Computed values

GGA-PBEsol gives the neutral hydrogen vacancy (V_H) in ordered Sr0.5Ba0.5H2 (space group P4/mmm) (24 atoms per supercell) a theoretical largest E_g near the Fermi energy of 0.850 eV and a theoretical energy of the lowest unoccupied state relative to the highest occupied state of 0.000 eV. GGA-PBEsol gives the neutral chlorine vacancy (V_Cl) in Cs2ScAgCl6 (space group Fm-3m) (30 atoms per supercell) an average outward displacement of the defect's nearest neighbors of -0.640 Å and a maximum host-atom displacement Δr_max of 1.287 Å.